compound; symmetry; method; nearest neighbours (Ir–Zn) [Å]; nearest neighbours (Ni–Zn) [Å]
NiIrZn2; Fm-3m; DFT (r2SCAN); 2.54; 2.54